Calculated properties

According to MACE-MPA-0 (machine-learned potential), AlMo3 in R-3m has a ΔHf of -0.04 eV atom⁻¹.
At the PBE level, a sheet of InOCl (under an in-plane biaxial strain of +1.2%) shows a minimum optical phonon frequency ω_min at the Γ point (imaginary modes negative) of 67.65 cm^-1.
According to PBE, GaAlSe3 in R-3 has a ΔHf of -0.59 eV atom⁻¹.
At the PBE level, HfTaSi2 in Pmmm shows an electronic DOS in a window of about ±0.2 eV centered on the Fermi energy of 0.511 states/eV per atom.
At the PBE+D3(BJ) level, Zr5AsPTe4 in R3m (under biaxial strain of -1% in the (0001) plane) shows an electronic DOS in a window of about ±0.4 eV centered on the Fermi energy of 0.313 states/eV per atom, an E_strain of 2.052 meV/atom and an average of the two in-plane principal stresses (tension taken as positive) of -1.424 GPa.
At the PBE level, CuZn4O5 in R3m shows an average volume per atom of 12.3 Å^3/atom.
At the GFN1-xTB (tight binding) level, moissanite-6H (SiC) (initial symmetry P63mc, configuration 2) shows a calculated minimum direct band gap of 2.961 eV. When SiC (3C, F-43m) is measured, the smallest direct gap is 5.8 eV (X5v-X1c critical point transition, assigned with band calculation, reflectivity).
According to PET-OMat-S+D3(BJ) (machine-learned potential), In2SeS in P63mc has a ΔHf of -0.54 eV atom⁻¹.
According to AM05, Fe in Fm-3m has a single-crystal elastic constant C12 of 240.5 GPa, a single-crystal elastic constant C44 of 269.0 GPa, a νH of 0.249, a longitudinal wave velocity of the polycrystalline aggregate of 7.779 km/s, an aggregate shear-wave velocity VS of 4.496 km/s and a Debye temperature from elastic constants of 693.5 K. When Fe (Im-3m) is measured, the Poisson's ratio is 0.293 (293 K, soft), the longitudinal speed of sound is 5.85 km/s (polycrystal, 293 K), the transverse speed of sound is 3220 m/s and the Debye temperature is 477 K (calorimetric, limit T to 0 K).
According to LDA, TaSiCSn in Pmm2 (at 10 GPa) has an electronic DOS in a window of about ±0.2 eV centered on the Fermi energy of 0.500 states/eV per atom.
At the r2SCAN+D3(BJ) level, AlB5N3P3 in P3m1 shows a ΔHf of -0.34 eV atom⁻¹.
At the rev-vdW-DF2 level, NbWSe2Te2 in P3m1 (-1.5% biaxial strain in the (0001) plane) shows a calculated electronic band gap of 0.00 eV.
According to MACE-MPA-0 (machine-learned potential), Mg2CdZnO4 in P4/mmm (under biaxial strain of +1% in the (110) plane) has an average volume per atom of 11.2 Å^3/atom.
At the rVV10 level, ScB2N3 in Fmm2 shows a ΔHf of -1.11 eV atom⁻¹.
At the EAM (force field) level, Fe5Co3 in Im-3m (under biaxial strain of +3% in the (111) plane) shows an average volume per atom of 12.0 Å^3/atom.
According to HSE06@PBE, BaAlSiH in P3m1 has a calculated electronic band gap of 1.12 eV.